First-principles data

| Compound | Space group | Theory | Result |
|---|---|---|---|
| tetragonal NaLi₂GaP₂ | I4̄2d | r²SCAN+rVV10 | volume 18.0 Å³ per atom |
| Ba2CuO4 | I4/mmm | r²SCAN | net magnetic moment 0.00 μB per atom |
| monoclinic GdBiSc₂O₆ | P2₁/m | r²SCAN | bulk modulus 169 GPa |
| cubic KNaS | P4̄3m | r²SCAN+rVV10 | density 1.88 g/cm³; cohesive energy 2.94 eV/atom |
| tetragonal tristrontium silicate (Sr₃SiO₅) | I4/mcm | r²SCAN | density 4.83 g/cm³; energy above competing phases 11 meV/atom; cohesive energy 5.91 eV/atom |
| TiPtGa | P63/mmc | r²SCAN+rVV10 | net magnetic moment 0.00 μB per atom |
| ScNi2Si2 | I4/mmm | GGA-PBE | formation energy -0.80 eV per atom |
| Bi3CuTe4Br2 | P31m | r²SCAN+rVV10 | formation energy -0.35 eV per atom |
| tetragonal Y₂MgGa₂ | P4/mbm | r²SCAN | volume 23.3 Å³ per atom |
| orthorhombic CoIBr | I2₁2₁2₁ | PBE0 | formation energy -0.81 eV per atom |
| tetragonal manganese diantimonide (MnSb₂) | I4/mcm | GGA-PBE | formation energy 0.08 eV per atom |
| Li3Cr2O5 | C2/m | r²SCAN+U | formation energy -2.30 eV per atom |
| Pu3Ru2Hg | P4/mmm | GGA-PBE | density 14.58 g/cm³; energy above competing phases 2 meV/atom; cohesive energy 4.12 eV/atom; states at Fermi level 2.61 per eV per atom |
| tetragonal K₂MnPdF₆ | I4/mmm | r²SCAN+U | net magnetic moment 0.00 μB per atom |
| tetragonal CsRbSe | P4₁ | r²SCAN+rVV10 | density 3.75 g/cm³; energy above competing phases 95 meV/atom; cohesive energy 2.63 eV/atom |
| NaAuS | P42/ncm | GGA-PBE | formation energy -0.67 eV per atom |